Calculated properties

We ran PBEsol on Fe2CoIr6 (space group P-31m) (remark: without LO-TO splitting) and found that its top optical phonon is 290 cm⁻¹.